DFT results

Task: estimate the RPBE on r2SCAN geometries result for vacancy-mediated Mn diffusion on the Ti sublattice in Ti2CN [I41/amd] (an ordered alloy) (remark: not checked against measurements; activation energies built on it missed their lab check).
Answer: migration barrier in all three dimensions 3.72 eV and highest transition-state energy among the impurity hops, referenced to the ground-state impurity–vacancy complex 2.67 eV

Q: What does RPBE on r2SCAN geometries give for vacancy-mediated migration of K in VN [P-6m2] (on V's site, paired with a vacancy of V) (remark: not checked against measurements; a structure wasn't relaxed in its final electronic state; activation energies built on it missed their lab check)?
A: The barrier to migration parallel to the (001) plane is 2.81 eV, the upper bound on the 3D migration barrier is 2.81 eV and the highest transition-state energy among the impurity hops, referenced to the ground-state impurity–vacancy complex is 0.48 eV.

Q: What does RPBE give for diffusion of the interstitial O along the coincidence interface of tetragonal MoSi2(110) with Ru(0001) (matched at 7:19 surface cells, rotated by 4.2°, Ru strained by 1.6% and 1.3%) (remark: the same calculation in r2SCAN missed its lab check; an idealized interface)?
A: The migration activation energy E_a,m parallel to [-111] is 1.19 eV, the migration energy barrier for the in-plane direction perpendicular to [-111] is 1.19 eV, the lowest activation energy for migration along the boundary minus that in the bulk is 0.37 eV and the migration barrier in the easiest direction minus the bulk's, plus the segregation energy is -1.16 eV.

Q: What does HSE06 give for migration of the N interstitial in alpha-BeO (path: the lowest for long-range travel, charge -1) (remark: not checked against measurements)?
A: The migration barrier is 1.88 eV, the volume of migration, defined as +∂E_m/∂p is -0.1 Å³, the strain derivative of the migration barrier for biaxial strain in the (001) plane (tensile positive) is -124 meV/%, the min. dE_m/dε over orientations (uniaxial stress ∥ [100], tensile ε > 0) is -111 meV/% and the max. dE_m/dε over orientations (uniaxial stress ∥ [100], tensile ε > 0) is 83 meV/%.

Q: What does RPBE on r2SCAN geometries give for migration of the Sn interstitial in IrSi [Pnma] (axes b < a < c) (remark: not checked against measurements)?
A: The energy barrier for migration parallel to [010] is 2.12 eV, the migration barrier in all three dimensions is 2.34 eV and the highest saddle-point energy along the Sn diffusion path relative to bulk Sn is 4.86 eV.

Q: What does PBEsol give for Ag migration by the interstitial mechanism in HfSiO4 [I41/amd] (path: the lowest for long-range travel along one line, charge 0) (remark: not checked against measurements)?
A: The migration barrier is 0.02 eV.

Task: estimate the RPBE result for diffusion of the interstitial C along the Σ3 (111)[1-10] symmetric tilt grain boundary in fluorite NiSi2 (remark: not checked against measurements; some host atoms leave their sites in the lowest form).
Answer: migration activation energy E_a,m parallel to [1-10] 0.67 eV, migration activation energy E_a,m parallel to [11-2] 0.67 eV, lowest activation energy for migration along the boundary minus that in the bulk 0.22 eV and migration barrier in the easiest direction minus the bulk's, plus the segregation energy -1.00 eV

Q: What does PBEsol on r2SCAN geometries give for migration of the Ti interstitial in Mo3Si [Pm-3n] (remark: not checked against measurements)?
A: The migration barrier in all three dimensions is 0.90 eV, the highest saddle-point energy along the Ti diffusion path relative to bulk Ti is 7.47 eV, the ΔE (true interstitial − most stable form, on a host atom's site) is 0.07 eV and the activation energy for migration as a true interstitial, with no stop on a host atom's site is 0.83 eV.